DFT results

- near-interface Ga vacancy, Al₂O₃ on As-terminated (001) In₀.₅Ga₀.₅As, 2.4 Å from interface 2 on the In₀.₅Ga₀.₅As side, lower As-terminated In₀.₅Ga₀.₅As (001) abutting Al₂O₃, 4×As coordination: hybrid DFT (HSE06) (remark: one site in one model; a metastable level; the defect moves or rebonds away from this site; not converged with the cell's size; this method missed its lab check) thermodynamic charge transition level ε(0/-1) referenced to the In₀.₅Ga₀.₅As valence band maximum 0.52 eV, distance below the In₀.₅Ga₀.₅As CBM of the Fermi level at which charge states 0 and -1 have equal formation energy 0.00 eV, thermodynamic transition level ε(0/-1) relative to the valence band maximum of amorphous Al₂O₃ 4.10 eV, (0/-1) charge transition level below the CBM of amorphous Al₂O₃ 1.33 eV